First-principles data

| Formula | System | Functional | Remark | Total Bader charge of the atoms that came from the gas (at the transition state) [e] | Total Bader charge of the atoms that came from the gas (with the products adsorbed) [e] |
|---|---|---|---|---|---|
| α-cristobalite SiO2(101) with 4.9 single silanols per nm² | etch step (*NH)(*O)2SiF + CH3F(g) → (*NH)(*O)SiF2 + *OCH3 (CH3F breaking the Si-O back bond; NH in place of one of the site's O neighbours), 1.63 nm² cell | r2SCAN+rVV10 | charges from the smooth valence density | -0.14 | -0.27 |
| β-Si₃N₄(0001) with 6.0 × 10¹⁴ NH₂/cm² and 6.0 × 10¹⁴ NH/cm² | etch step (*N)2(*NH)SiF + H2O(g) → (*N)2SiF(OH)···*NH2 (H2O adding across the Si-N back bond (to *NH); biaxially strained by -4%), 1.38 nm² cell | r2SCAN+rVV10 | charges from the smooth valence density | -0.16 | -0.31 |